First-principles data

| Compound | Space group | Method | Magnetic moment [μ_B/atom] |
|---|---|---|---|
| Tl3Ce2SnS6 | C2/m | r2SCAN+rVV10 | 0.00 |